Computed values

| Formula | Symmetry | Case | Functional | Remark | Surface energy σ [J/m2] | lab value |
|---|---|---|---|---|---|---|
| (110) tetragonal ordered SrSe0.5S0.5 surface | P4/mmm | 6.2 Å thick film | DFT-r2SCAN | - | 0.42 | - |
| (100) tetragonal LuZrSb surface | I4/mmm | 4.3 Å thick film | DFT-PBE | - | 1.31 | - |
| VCoCuAl | P4mm | (110) surface, 5.9 Å film | DFT-PBE | - | 1.80 | - |
| (010) monoclinic Ca3MnO4 surface | C2/m | 5.0 Å thick film | rigid-ion Morse (force field) | - | 1.50 | - |
| (001) orthorhombic W2MoSi6 surface | C222 | 13.2 Å thick film | DFT-PBE | doubtful: it includes the strain energy of another functional's geometry | 1.99 | - |
| (010) monoclinic ordered AlP0.25As0.75 surface | Cm | 10.0 Å thick film | DFT (LDA) | doubtful: it includes the strain energy of another functional's geometry | 0.95 | - |
| TiO2-II | Pbcn | (100) surface, 6.9 Å film | PET-MAD-S 1.6+D3(BJ) (machine-learned potential) | - | 1.71 | TiO2 (rutile, P42/mnm): mean surface energy 2.2 J/m² (surface enthalpy) |
| (100) orthorhombic ordered Zr0.5Ti0.5O2 surface | Pmma | 3.9 Å thick film | DFT-PBE | doubtful: it includes the strain energy of another functional's geometry | 0.60 | - |